First-principles data

r²SCAN gives Ga3Zr/a-SiO2 (remark: a learned potential made the glass) a metal gate effective work function of 4.17 eV, a work function of the metal surface exposed by separating the interface of 4.35 eV and a work of adhesion W_ad for rigid separation of 0.144 J/m^2.
r²SCAN gives Ru3Tl on amorphous ZrO2 (remark: a learned potential made the glass; this method failed a lab check: effective work function on HfO₂) a metal gate effective work function of 4.27 eV.
r²SCAN gives GaZn on amorphous ZrO2 (remark: a learned potential made the glass; this method failed a lab check: effective work function on HfO₂) a metal gate effective work function of 3.91 eV.
r²SCAN predicts that Re3Sr/a-Al2O3 (remark: a learned potential made the glass; this method failed a lab check: effective work function on HfO₂) has a metal gate effective work function of 3.23 eV.
r²SCAN predicts that AgAl/a-Al2O3 (remark: a learned potential made the glass; this method failed a lab check: effective work function on HfO₂) has a metal gate effective work function of 3.74 eV.
r²SCAN gives Bi3Ba/a-HfO2 (remark: a learned potential made the glass; this method failed a lab check: effective work function on HfO₂) a metal gate effective work function of 3.54 eV.
r²SCAN predicts that Sc3Hf/a-HfO2 (remark: a learned potential made the glass; this method failed a lab check: effective work function on HfO₂) has a metal gate effective work function of 3.31 eV.
r²SCAN gives IrSr/a-HfO2 (remark: a learned potential made the glass; this method failed a lab check: effective work function on HfO₂) a metal gate effective work function of 3.31 eV.
r²SCAN predicts that HfPt/a-HfO2 (remark: a learned potential made the glass; this method failed a lab check: effective work function on HfO₂) has a metal gate effective work function of 3.59 eV.
r²SCAN gives Ru3Ir on amorphous Al2O3 (remark: a learned potential made the glass; this method failed a lab check: effective work function on HfO₂) a metal gate effective work function of 4.52 eV.
r²SCAN gives CaLa on amorphous HfO2 (remark: a learned potential made the glass; this method failed a lab check: effective work function on HfO₂) a metal gate effective work function of 3.30 eV.
r²SCAN predicts that Pt3Sc/a-Al2O3 (remark: a learned potential made the glass; this method failed a lab check: effective work function on HfO₂) has a metal gate effective work function of 4.64 eV.
r²SCAN gives Pt3La/a-Al2O3 (remark: a learned potential made the glass; this method failed a lab check: effective work function on HfO₂) a metal gate effective work function of 4.21 eV.
r²SCAN predicts that In/a-ZrO2 (remark: a learned potential made the glass; this method failed a lab check: effective work function on HfO₂) has a metal gate effective work function of 4.00 eV.
r²SCAN gives Mo3Ta/a-Al2O3 (remark: a learned potential made the glass; this method failed a lab check: effective work function on HfO₂) a metal gate effective work function of 3.95 eV.
r²SCAN gives Y3Hf on amorphous ZrO2 (remark: a learned potential made the glass; this method failed a lab check: effective work function on HfO₂) a metal gate effective work function of 3.58 eV.
r²SCAN gives NiSi3/a-HfO2 (remark: a learned potential made the glass; this method failed a lab check: effective work function on HfO₂) a metal gate effective work function of 3.85 eV.
r²SCAN predicts that RuTi/a-Al2O3 (remark: a learned potential made the glass; this method failed a lab check: effective work function on HfO₂) has a metal gate effective work function of 3.97 eV.
r²SCAN gives Ta3Bi/a-HfO2 (remark: a learned potential made the glass; this method failed a lab check: effective work function on HfO₂) a metal gate effective work function of 3.76 eV.
r²SCAN predicts that HfPt/a-SiO2 (remark: a learned potential made the glass) has a metal gate effective work function of 4.00 eV, a work function of the metal surface exposed by separating the interface of 3.72 eV and a work of adhesion W_ad for rigid separation of 2.04 J/m^2.
r²SCAN predicts that Re3Zr/a-Al2O3 (remark: a learned potential made the glass; this method failed a lab check: effective work function on HfO₂) has a metal gate effective work function of 3.89 eV.
r²SCAN predicts that Hf3Ga on amorphous ZrO2 (remark: a learned potential made the glass; this method failed a lab check: effective work function on HfO₂) has a metal gate effective work function of 3.69 eV.
r²SCAN gives PbPd/a-Al2O3 (remark: a learned potential made the glass; this method failed a lab check: effective work function on HfO₂) a metal gate effective work function of 4.12 eV.
r²SCAN gives Pt3Mo on amorphous Al2O3 (remark: a learned potential made the glass; this method failed a lab check: effective work function on HfO₂) a metal gate effective work function of 4.97 eV.
r²SCAN predicts that Mo3Ag/a-HfO2 (remark: a learned potential made the glass; this method failed a lab check: effective work function on HfO₂) has a metal gate effective work function of 3.86 eV.
r²SCAN gives MnPt/a-ZrO2 (remark: a learned potential made the glass; this method failed a lab check: effective work function on HfO₂) a metal gate effective work function of 4.57 eV.
r²SCAN gives Mn3Sr/a-HfO2 (remark: a learned potential made the glass; this method failed a lab check: effective work function on HfO₂) a metal gate effective work function of 3.24 eV.
r²SCAN predicts that Os3Ir on amorphous ZrO2 (remark: a learned potential made the glass; this method failed a lab check: effective work function on HfO₂) has a metal gate effective work function of 4.50 eV.
r²SCAN gives CdIr/a-SiO2 (remark: a learned potential made the glass) a metal gate effective work function of 3.72 eV, a work function of the metal surface exposed by separating the interface of 3.89 eV and a work of adhesion W_ad for rigid separation of 0.237 J/m^2.
r²SCAN gives Cd3Ti/a-Al2O3 (remark: a learned potential made the glass; this method failed a lab check: effective work function on HfO₂) a metal gate effective work function of 3.74 eV.
r²SCAN predicts that OsTi/a-ZrO2 (remark: a learned potential made the glass; this method failed a lab check: effective work function on HfO₂) has a metal gate effective work function of 3.92 eV.
r²SCAN predicts that Lu3Ti/a-ZrO2 (remark: a learned potential made the glass; this method failed a lab check: effective work function on HfO₂) has a metal gate effective work function of 3.59 eV.